DFT results

GGA-PBE predicts that orthorhombic Al₃Zr₃Y₂ [Amm2] (-2% biaxial strain in the (010) plane) has a longest distance from Al to its first shell of neighbours of 3.352 Å and a strain normal to the (010) plane of 2.639 %.